Simulation summary

At the r2SCAN+U level, VFeLi4Te2O12 in P1, no. 1 shows a net magnetization of 0.00 μ_B/atom.

According to r2SCAN shifted to the HSE06 gap, HfMgN2 in I4_1/amd, no. 141 has a n(E ⊥ c) at 589 nm of 2.81 and a RI at 589 nm (along c) of 2.74.

At the r2SCAN+rVV10 level, VMnTe4 in P2/m, no. 10 shows a stiffness coefficient c46 of -6.4 GPa.

According to DFT-r2SCAN, Ir2NiLa4 in C2/m, no. 12 has a Ni–Ir nearest-neighbor distance of 2.61 Å and a La–Ir nearest-neighbor distance of 2.82 Å.

At the DFT-r2SCAN level, La2Ni4AuP3 in P-4m2 shows a Ni–P nearest-neighbor distance of 2.26 Å, a Ni–Au nearest-neighbor distance of 2.45 Å and a La–Ni nearest-neighbor distance of 3.08 Å.

According to DFT-r2SCAN, PdRhCa4 in C2/c, no. 15 has a stiffness coefficient c46 of 2.5 GPa.

At the r2SCAN+rVV10 level, AuSb2 in Pnnm shows a Sb-site Vzz of 4.90 ×10²¹ V/m², an electric field gradient asymmetry η at the antimony nucleus of 0.92, an unsigned quadrupole coupling constant (QCC) of Sb of 64.3 MHz and a highest nuclear quadrupole resonance frequency of antimony of 17.2 MHz.

According to r2SCAN+rVV10, C28H18N6O10Zn2 in P-1 has a hole mass mh at 19° off the b-axis of 4.4 m_e and a hole effective mass along a direction 27° from [110] of 6.8 m_e.

At the DFT-r2SCAN level, AuWTi2 in P4/mmm, no. 123 shows an electron occupation of the 3d subshell per titanium atom of 2.9, a normalized first moment of the occupied Ti 3d projected density of states about EF of -1.82 eV, an electron occupation of the 5d subshell per tungsten atom of 5.2, a normalized first moment of the occupied W 5d projected density of states about EF of -1.91 eV, an electron occupation of the 5d subshell per gold atom of 9.5 and a normalized first moment of the occupied Au 5d projected density of states about EF of -5.46 eV.

According to DFT-r2SCAN, zavaritskite (BiOF) in P4/nmm, no. 129 has an average QTAIM charge of Bi of 2.09 e, an average QTAIM charge of O of -1.27 e and an average QTAIM charge of F of -0.81 e.

According to r2SCAN+U shifted to the HSE06 gap, AgCrS2O8 in C2/m, no. 12 has an optical absorption edge at 1 μm⁻¹ (direct transitions only) of 4.20 eV, a calculated absorption edge offset above Eg of 0.01 eV, an optical absorption edge at 10 μm⁻¹ (direct transitions only) of 4.24 eV, a direct optical absorption coefficient α at λ = 589 nm of 0.00 per μm and an ideal solar cell efficiency for a 0.5 μm thick absorber with direct absorption only of 0.0 %.

According to DFT-r2SCAN, In5NiY in P4/mmm, no. 123 has an electron occupation of the 4d subshell per yttrium atom of 2.4, a normalized first moment of the occupied Y 4d projected density of states about EF of -2.52 eV, an electron occupation of the 3d subshell per nickel atom of 8.9, a normalized first moment of the occupied Ni 3d projected density of states about EF of -2.07 eV, an electron occupation of the 5s subshell per indium atom of 1.1 and a normalized first moment of the occupied In 5s projected density of states about EF of -5.93 eV.